First-principles data

Hf0.5Zr0.5O2 (polar orthorhombic Pca2₁) doped with Sc on 12.5% of the cation sublattice and charge-balanced by vacancies on 3.12% of O sites, (001) film at +2% biaxial strain, one quasi-random Hf14Zr14Sc4O62 cell
functional: PBEsol
remark: not checked against measurements
a lattice parameter: 5.313 Å
unit-cell parameter b: 5.138 Å
c-axis lattice parameter: 5.019 Å

SiO2 (amorphous, dried, strained and exposed Si, free OH: 1.4/nm²), O atom (in C5H9O2; bonded to C; accepting an H bond from O) of reacted tBuCOOH (split into C5H9O2 (on Si) and H (on O)), coverage 0.69 per nm²
functional: PBEsol ΔSCF on r²SCAN+rVV10 geometries
remark: its lab check passed, but had no case like this; one small patch, and a learned potential made the glass; the surface is metastable, as it has a lower form; other products may be lower
O 1s binding energy (referenced to the vacuum level of the adsorbate-free surface, calibrated to one measured line): 538.06 eV
binding energy offset of the oxygen 1s photoemission peak from the substrate's own peak: -0.11 eV

dissociative electron ionisation of isolated Ti(NH2) (products: Ti⁺, NH2, 2 e⁻)
functional: ωB97M-V//ωB97X-D3(BJ)
remark: not checked against measurements; unsure, as CCSD(T) disagrees
minimum energy thermochemically required for the reaction at 0 K: 9.87 eV

non-crystalline Si3N4 with 4.3 surface NH2 and 4.3 surface NH per square nanometer, reaction N-H* + MoO2Cl2 → N-MoO2Cl* + HCl at a full inhibitor layer of pinacolborane (bound by HBpin + H* → BC6H12O2* + H2; 1.7 per nm²), less one molecule per cell,, 1.16 nm² cell
functional: HSE06-D3(BJ)//r²SCAN+rVV10
remark: not checked against measurements; its edge-sharing tetrahedra may be unusually reactive; one patch of a glass that a learned potential made; the slab has a lower form
ETS relative to the separated reactants: -0.41 eV
transition-state energy relative to the adsorbed state: 1.30 eV
ΔEr for forming the adsorbed products from the non-interacting reactants: -0.80 eV
energy of the separated products relative to the separated reactants: -0.30 eV

bare, unpassivated amorphous InGaZnO4, Cl atom (bonded to Zr) of intact adsorbed ZrCl4, coverage 0.86 per nm²
functional: HSE06 ΔSCF on r²SCAN+rVV10 geometries
remark: not checked against measurements; one small patch, and a learned potential made the glass
Cl 2p3/2 core-level shift (CLS) from the line of Cl bound to Zr in gas-phase ZrCl4: -1.74 eV

tetragonal SrTiO3(001) (clean, SrO-terminated), etch step *Sr + *OH + HCl(g) → *Sr-Cl + H2O(g) (HCl turning OH into H2O, with its Cl going to Sr; once the site has reacted with 1 HCl), 1.21 nm² cell
functional: HSE06-D3(BJ)//r²SCAN+rVV10
remark: not checked against measurements; a barrierless path may exist; a higher saddle may lie on the way; the saddle covers only a later part of the step; the saddle covers only part of the step
reverse barrier from the adsorbed products: 1.60 eV

amorphous HfO2 with 6.7 OH per 100 Å² of surface, reaction O-H* + HfCp(NMe2)3 → O-Hf(C5H5)(NMe2)2* + HNMe2 (HfCp(NMe2)3 = (cyclopentadienyl)tris(dimethylamido)hafnium) at a full inhibitor layer of (dimethylamino)trimethylsilane (bound by SiMe3(NMe2) + H* → SiC3H9* + C2H7N; 2.5 per nm²), 1.19 nm² cell
functional: rev-vdW-DF2//r²SCAN+rVV10
remark: not checked against measurements; a surface atom is drawn up, over an unknown barrier; an unconfirmed saddle; one patch of a glass that a learned potential made
ETS relative to the separated reactants: 1.43 eV
transition-state energy relative to the adsorbed state: 2.15 eV
increase in TS energy caused by the inhibitor, relative to the uninhibited surface, each at its best site: 2.83 eV

NiAl grown by thermal ALD on Al/Ni-terminated NiAl(110) with sequential pulses of Ni(Me-AMD)2, AlI3 and finally H2, doses: 10 Pa for 2 s then 100 Pa for 10 s then 100 Pa for 10 s, with 5 s purges, Me-amd: N,N'-dimethylacetamidinate
functional: a mean-field microkinetic model on r²SCAN+rVV10//rev-vdW-DF2 (worse than guessing on published processes)
remark: this model missed its lab check; growth from the precursor alone may be false; the precursor already loosens a ligand as it lands; the model has no sink for the precursor's carbon, so any that stays limits growth; no growth of NiAl, with solid AlN favoured; that may be false, as this functional puts deposition too far uphill; not yet steady
net number of Al atoms deposited per unit area per cycle at 200 °C: 0.00 atoms/nm²
net number of Ni atoms deposited per unit area per cycle at 200 °C: 0.11 atoms/nm²

amorphous In-Ga-Zn oxide (In:Ga:Zn = 10:1:1), In atom (bonded to 5 O at 2.07 to 2.21 Å), defect-free, quenched sample 2
functional: r²SCAN with semicore states
remark: such values missed their lab check, which had only other elements; a learned potential made the glass
QCC C_Q for In-115: 391 MHz

2H-WSe2 (P63/mmc), interstitial Al
functional: DD-RSH-CAM
remark: a lower state may be missing; this method missed its lab check on levels
zero-phonon transition energy for electron capture by the q = +2 defect: 1.20 eV
relaxation energy E_rel (electron capture, initial charge +2): 0.04 eV
photoluminescence peak energy for radiative recombination of a conduction-band electron with the defect in charge state +2: 1.16 eV
PL FWHM (300 K, electron capture, initial charge +2): 0.11 eV

wurtzite AlN with Ga on 66.7% of the cation sites, stress-free, one quasi-random Ga32Al16N48 cell
functional: LDA
ε11^S (static, ⊥ c): 9.12
c-axis static dielectric constant, strain-clamped: 10.19

gas-phase oxidative addition IrCp(CO) + H2O → IrHCp(OH)(CO)
functional: PBE0-D3(BJ)//ωB97X-D3(BJ)
remark: the same calculation in ωB97M-V missed its lab check on transition metals' reaction enthalpies; strong spin-orbit coupling is left out
ΔH_rxn at 298 K: -120.9 kJ/mol